DFT results

Task: estimate the r²SCAN result for the (010) surface of Sr3CaCu4O8 (Pmmm) (ending in half a plane of Cu4O4 over Sr3CaO4).
Answer: local magnetic moment of the topmost Cu atoms 0.40 μ_B

Q: What does r2SCAN+U give for FeP3O11(010) (C2/c, #15) (terminated by O (out of PO3) over 2 O, 2 O (out of PO3), 2 P, half a plane of O, 2 O, PO (out of PO3), 2 O, 2 Fe, 2 O, 2 O, PO2 (out of PO3) and 2 P)?
A: The local magnetic moment of the topmost Fe atoms is 3.93 μ_B.

Q: What does r²SCAN give for chi-WCo3(10-10) (terminated by 2 Co over WCo)?
A: The local magnetic moment of the topmost Co atoms is 1.64 μ_B.

Task: estimate the r²SCAN result for GaVO2(01-15) (R-3m, #166) (terminated by half a plane of Ga over O).
Answer: local magnetic moment of the topmost V atoms 1.39 μ_B

Task: estimate the r2SCAN+U result for CsFeBP3O11(001) (Pnma, #62) (terminated by 2 O over O).
Answer: local magnetic moment of the topmost Fe atoms 3.96 μ_B

Q: What does r²SCAN give for ScCrPd6(112) (P4/mmm, #123) (terminated by ScCrPd6 over ScCrPd6)?
A: The local magnetic moment of the topmost Cr atoms is 3.70 μ_B.

Task: estimate the r²SCAN result for Ba3IrO7(101) (P4/mbm, #127) (terminated by BaO over O).
Answer: local magnetic moment of the topmost Ir atoms 0.49 μ_B

Task: estimate the r2SCAN+U result for the (10-1) surface of NaCaMn2(HPO4)2(PO4) (C2/c) (ending in O (out of MnPO2) over O, MnPO (out of MnPO2) and O).
Answer: local magnetic moment of the topmost Mn atoms 4.04 μ_B

Task: estimate the r²SCAN result for V6MnGa(111) (Pm-3, #200) (terminated by half a plane of Ga over 3 V).
Answer: local magnetic moment of the topmost V atoms 1.81 μ_B and local magnetic moment of the topmost Mn atoms 2.20 μ_B

Task: estimate the r²SCAN result for CrO2(101) (Pnma, #62) (terminated by O over O and CrO).
Answer: local magnetic moment of the topmost Cr atoms 1.92 μ_B

Q: What does r²SCAN give for the (010) surface of SrCuO2 (Cmcm) (ending in O over Sr)?
A: The local magnetic moment of the topmost Cu atoms is 0.48 μ_B.

Q: What does r²SCAN give for BiAlIrO6(0001) (P-31c, #163) (terminated by half a plane of Bi over 3 O)?
A: The local magnetic moment of the topmost Ir atoms is 0.90 μ_B.